First-principles data

transition-state theory on rev-vdW-DF2//r2SCAN+rVV10 gives the reaction Ru(dmbd)(CO)3 → Ru(dmbd)(CO)2* + CO* (Ru(dmbd)(CO)3 = tricarbonyl(2,3-dimethylbutadiene)ruthenium) on clean TiN(100) surface (1.16 nm² cell, gas at 10 Pa) (remark: this method missed its lab check on sticking probabilities; the product can fall back, so it assumes a further step that takes 1 s; with estimated vibrations) a log10 of the net rate per site in s⁻¹, ignoring competing reactions (150 °C) of -5.3, a log10 of the net rate per site in s⁻¹, ignoring competing reactions (250 °C) of -7.4, a log10 of the net rate per site in s⁻¹, ignoring competing reactions (350 °C) of -8.8 and a log10 of the net rate per site in s⁻¹, ignoring competing reactions (450 °C) of -9.8.
LC-ωPBE-D3(BJ)/SMD//B3LYP-D4 with no outer waters predicts that the aqueous conversion of [Zr(NH3)(OH)2(H2O)5]²⁺ (dodecahedral, singlet) to [Zr(NH3)(OH)2(H2O)4]²⁺ (pentagonal bipyramidal, singlet) (balanced by liquid water) (remark: not checked against measurements) has a standard Gibbs energy change at 25 °C of -13.0 kJ/mol.
DFT (r2SCAN) predicts that an O atom (bonded to 2 In, 1 Ga and 1 Zn at 1.89 to 2.18 Å) in amorphous In-Ga-Zn-O (In:Ga:Zn = 2:1:2) (defect-free, quenched sample 1) (remark: such values missed their lab check; a learned potential made the glass) has a quadrupole coupling C_Q of ¹⁷O of -1.41 MHz and a field-gradient asymmetry η of 0.32.
HSE06 ΔSCF on r2SCAN geometries gives rhodium on the aluminum site in alpha-Al2O3 (charge 0, atom: O with 3 Al at 1.85 to 2.01 Å and 1 Rh at 2.02 Å, 2.0 Å from the defect) (remark: such values missed their lab check) a core-level O 1s binding-energy shift (relative to the perfect crystal) of 0.14 eV.
LAK predicts that SrZn5 [P6/mmm] (r2SCAN structure) has a product ρλ of resistivity and mean free path (constant mean free path, along a) of 13.3 ×10⁻¹⁶ Ω m², a product ρλ of resistivity and mean free path (constant mean free path, along c) of 11.3 ×10⁻¹⁶ Ω m² and a product ρλ of resistivity and mean free path (constant mean free path, from the conductivity's mean over directions) of 12.6 ×10⁻¹⁶ Ω m².
PBE0-D3(BJ) predicts that gaseous La(SiH3)3 has a shortest La-Si distance (centre to ligand) of 2.870 Å, a longest La-Si distance (centre to ligand) of 3.023 Å, an intrinsic atomic orbital charge on the central La of 0.99 e and a Bader charge on the central La of 1.73 e.
DFT (PBEsol) gives substitutional cobalt in W (remark: this method missed its lab check) an isotropic principal value of the elastic dipole (positive if it expands the crystal) of -7.9 eV.
B2GP-PLYP-D3(BJ)//ωB97X-D3(BJ) predicts that dissociative electron capture by gaseous SiF2ClI to give SiFClI + F⁻ (remark: not checked against measurements) has a thermochemical threshold energy at 0 K of 3.17 eV.
DFT (r2SCAN) gives N on O's site in tetragonal BaTiO3 [P4mm] (on the 2c site with 2 Ti neighbours at a mean 1.99 Å) (remark: the perfect host is probably unstable at 0 K) a distance from the N atom to its nearest neighbour, O (charge +5) of 1.25 Å, a displacement of the N atom from the lattice site (charge +5) of 1.07 Å, a distance from the N atom to its nearest neighbour, O (charge +4) of 1.32 Å, a displacement of the N atom from the lattice site (charge +4) of 1.60 Å, a distance from the N atom to its nearest neighbour, O (charge +2) of 1.36 Å and a displacement of the N atom from the lattice site (charge +2) of 0.19 Å.
ωB97M-V//ωB97X-D3(BJ) gives gaseous SiF(SH) (name: fluoro(sulfanyl)silicon) a Si 3s share of the orbital emptied by vertical ionization of 32 %, a S 3p share of the orbital emptied by vertical ionization of 31 %, a Si 3p share of the orbital emptied by vertical ionization of 26 %, a F 2p share of the orbital emptied by vertical ionization of 7 %, a share of the orbital emptied by vertical ionization that lies outside the free atoms' occupied shells of 4 % and a root-mean-square radius of the orbital emptied by vertical ionization of 1.8 Å.
r2SCAN ΔSCF on r2SCAN+rVV10 geometries gives a C atom (in CO2; bonded to 2 O, and to C of the surface) of reacted CO2 (turned into C2H3O2 (with CH3 from the slab, on Si)) on α-cristobalite SiO2(101) surface with 4.9 Si-CH3 groups per nm² (coverage 0.61 per nm²) (remark: not checked against measurements; other products may be lower) an initial-state part of the C 1s shift (relative to C bonded to 2 O in gaseous CO2) of -1.31 eV.
DFT (r2SCAN) predicts that polar orthorhombic (Pca21) HfO2 with Se on 6.25% of the anion sites (stress-free, Hf32O60Se4 cell) (remark: not checked against measurements) has a lattice constant a of 5.312 Å, a lattice constant b of 5.135 Å and a lattice constant c of 5.128 Å.
PBEsol ΔSCF on r2SCAN+rVV10 geometries gives an Al atom (bonded to 3 Cl, and to 3 Cu of the surface) of intact adsorbed AlCl3 on bare Cu(111) (coverage 1.14 per nm²) (remark: not checked against measurements) a core-level Al 2p3/2 binding-energy shift (relative to Al bonded to 3 Cl in gaseous AlCl3, after adding the adsorbate-free surface's work function) of -3.71 eV.
HSE06 (partly with r2SCAN force constants) + T-matrix and Boltzmann transport gives substitutional tantalum in Ge (charge -1, 2 unpaired electrons, no free-carrier scattering, 1e20 defects/cm³, 300 K, relaxation-time approximation) (remark: the same calculation in r2SCAN missed its lab check on dopants that give free carriers; leaves out scattering by the defect's spin or reorientation; from a small supercell, whose images affect the defect strongly) a phonon frequency (below which 50% of the heat is carried) of 0.97 THz and a phonon mean free path (below which 50% of the heat is carried) of 810 nm.
B2GP-PLYP-D3(BJ)//ωB97X-D3(BJ) predicts that gaseous PtF2 (name: platinum difluoride) (remark: not checked against measurements) has a vertical ionization energy of 11.50 eV, an adiabatic ionization energy of 11.42 eV, a vertical electron affinity of 3.04 eV, an adiabatic electron affinity of 3.24 eV and an anion vertical detachment energy of 3.49 eV.
DFT (r2SCAN) predicts that an O vacancy with added NH near the interface of amorphous Al2O3 on amorphous InGaZn4O7 (0.1 Å into the amorphous Al2O3 from interface 1) (remark: one site in one model; a nearby site is lower; a lower state of another sort isn't counted; a lower structure may be missing; the passivant doesn't stay bonded at the defect; not checked against measurements) has a passivation reaction energy (negative if exothermic) exchanging atoms with N2 molecules and H2 molecules (Fermi level at mid-gap of amorphous InGaZn4O7) of 0.31 eV and a passivation reaction energy (negative if exothermic) from NH3, releasing H2 (Fermi level at mid-gap of amorphous InGaZn4O7) of 1.30 eV.
LC-ωPBE-D3(BJ)/SMD//B3LYP-D4 with no outer waters and a literature proton hydration energy predicts that the loss of H⁺ from [AsO2(OH)2]⁻ to give [AsO3(OH)]²⁻ in aqueous solution (remark: the same calculation in ωB97M-V/SMD missed its lab check; the method's mean absolute error on like measurements is 4.1 log units) has a pKa at 25 °C of 14.6.
r2SCAN+rVV10 predicts that the reaction N2H4 → NHNH2* + H* (dissociative adsorption) on bare Si(100), with buckled dimers (p(2×2)) (1.18 nm² cell) (remark: its k-points omit Γ, so the gap may be too wide) has a highest occupied level of the slab (before the step, relative to vacuum) of -5.35 eV and a lowest unoccupied level of the slab (before the step, relative to vacuum) of -4.91 eV.
r2SCAN with HSE06 band edges gives Rh on Hf's site in monoclinic HfO2 [P21/c] (with the pure elements as reservoirs) (remark: not checked against measurements) a formation energy with Fermi level in mid gap of 9.39 eV and a most stable charge with Fermi level in mid gap of -1 e.
DFT (PBEsol) gives Pt3O4 [Pm-3n] (r2SCAN structure) a ballistic conductance per area (across the (001) plane) of 0.400 ×10¹⁵ S/m², a ballistic conductance per area (across the (110) plane) of 0.444 ×10¹⁵ S/m² and a ballistic conductance per area (across the (111) plane) of 0.477 ×10¹⁵ S/m².
PBEsol on rescaled r2SCAN geometries (VASP) predicts that N on As's site at the extrinsic stacking fault on (111) in GaAs [F-43m] (charge 0, relative to its site in the bulk) (remark: not checked against measurements) has a site energy (1.2 Å from the fault's middle towards the cation face, in cubic stacking) of 0.018 eV, a site energy (2.0 Å from the fault's middle towards the anion face, in hexagonal stacking) of 0.002 eV and a site energy (5.3 Å from the fault's middle towards the anion face, in cubic stacking) of 0.010 eV.
LAK on r2SCAN geometries gives a Ga atom (bonded to 5 O; 3.78 Å from the defect) at an O vacancy holding one H (charge -1; as H on metal; the missing O was bonded to 3 In; nearest metals In at 1.8 Å, In at 2.0 Å, In at 2.5 Å, Zn at 2.6 Å and In at 3.6 Å) in amorphous In-Ga-Zn-O (In:Ga:Zn = 3:1:1) (remark: such values missed their lab check; a learned potential made the glass; metals trap two of the electrons, and in HSE06 such forms are almost never as stable as charge +1) a quadrupole coupling C_Q of ⁷¹Ga of 15.1 MHz.
HSE06 on r2SCAN geometries predicts that a Zn atom (bonded to 4 O; 3.68 Å from the defect) at an O vacancy holding one H (charge +1; as H on metal; the missing O was bonded to 1 Ga and 2 Zn; nearest metals Zn at 1.9 Å, Ga at 1.9 Å, Zn at 2.3 Å, Zn at 3.5 Å and In at 3.6 Å) in amorphous In-Ga-Zn-O (In:Ga:Zn = 1:1:4) (remark: such values missed their lab check; a learned potential made the glass) has a quadrupole coupling C_Q of ⁶⁷Zn of -11.1 MHz.
r2SCAN+rVV10 predicts that the reaction Al-O + H2O → Al-OH + H-O of one molecule with one Al-O bond in non-crystalline MgAl2O4 (mean over 3 typical bonds) (remark: this method missed its lab check on reaction energies; a learned potential made the glass; the search is unsure in glasses with a metal; many such bonds gave no path; at some sites the attacked bond doesn't fully break; at some sites it includes a lasting rearrangement of the glass) has a reaction energy (from the free gas and the empty glass, negative if favourable) of 0.28 eV.
rev-vdW-DF2 predicts that Ta(NH2)Br(ads) → Ta(NH)Br(ads) + H(ads) on ε-TaN(10-11) (N termination) (remark: this method missed its lab check) has an activation barrier from the adsorbed reactant of 0.87 eV.
LAK on r2SCAN geometries gives an In atom (bonded to 5 O; 2.85 Å from the defect) at interstitial H (charge -1; as a hydroxyl; nearest metals Ga at 2.6 Å, Ga at 2.6 Å, In at 2.8 Å, Ga at 3.1 Å and Ga at 3.1 Å) in a-InGaO (In:Ga = 1:5) (remark: such values missed their lab check, which had only other elements; a learned potential made the glass; metals trap two of the electrons, and in HSE06 such forms are almost never as stable as charge +1) a quadrupole coupling C_Q of ¹¹⁵In of 132 MHz.
harmonic transition-state theory on r2SCAN+rVV10//rev-vdW-DF2 predicts that dissociation of adsorbed SiCH2CHCH2 into adsorbed CH2CHCH2 and an adsorbed Si atom on Si-terminated NiSi2(111) (remark: the same calculation in rev-vdW-DF2 missed its lab check on barriers) has a log10 of the forward rate constant in s⁻¹ (200 °C) of 3.7, a log10 of the forward rate constant in s⁻¹ (300 °C) of 5.4, a log10 of the forward rate constant in s⁻¹ (400 °C) of 6.7 and a log10 of the backward rate constant in s⁻¹ (300 °C, per site at unit coverages) of 5.8.
RPBE//rev-vdW-DF2 predicts that CH3O adlayer/MoSi2(10-11) (hexagonal phase, Si-terminated) (1.07 nm² cell) (remark: not checked against measurements) has a mean formation energy per adsorbate (0.9 per nm², against CH4(g), H2O(g) and H2(g)) of 0.63 eV, a mean formation energy per adsorbate (1.9 per nm², against CH4(g), H2O(g) and H2(g)) of 0.70 eV and a mean formation energy per adsorbate (2.8 per nm², against CH4(g), H2O(g) and H2(g)) of 0.78 eV.
r2SCAN+rVV10 gives Gd-doped m-HfO2 (P21/c), 6.25 cat% Gd, with 1.56% compensating O vacancies (clamped to the polar phase's (001) plane at -2% biaxial strain, in its own lowest orientation, one quasi-random Hf30Gd2O63 cell) a volume per cation site of 33.79 Å³ and a mean in-plane stress (positive if tensile) of -10.1 GPa.
r2SCAN+rVV10//rev-vdW-DF2 gives surface decomposition of AlBrI3* to AlI3* + Br* on the Al termination of Al3Ti(110) (remark: this method puts whole depositions too far uphill) a reaction energy (each species adsorbed separately) of -0.96 eV.
HSE06+rVV10 on r2SCAN+rVV10 geometries predicts that Zr single atom on pristine 1H-phase MoSe2 monolayer, free-standing (remark: not checked against measurements; a trap on the path costs more to leave; assumes that the spin changes freely; this method shows no barrier at that structure) has a barrier to pass through the sheet from where it lands of -0.02 eV.
rev-vdW-DF2 predicts that SiCl2 adsorbed on the (131) surface of C54-phase TiSi2 with mixed Si/Ti termination (lattice parameters a < b < c) (remark: some starts fell apart, so it may be short-lived) has a zero-point energy change on adsorption of 0.04 eV, a net Bader charge on the adsorbate of -0.78 e, a work function change on adsorption (one adsorbate per 1.11 nm²) of 0.32 eV and a highest harmonic wavenumber of the adsorbate of 378 cm-1.